compound	system	functional	remark	net charge on the attacked Nb by Bader partitioning [e]	leaving O Bader charge [e]
amorphous-phase Nb₂O₅	reaction Nb-O + NH3 → Nb-NH2 + H-O of one molecule with one Nb-O bond, prior to gas exposure, at one typical 2 Å bond between the Nb to be attacked (bound to 6 O) and the leaving O (bound to 2 Nb, bond angle 148°)	r²SCAN+rVV10	a learned potential made the glass	2.86	-1.09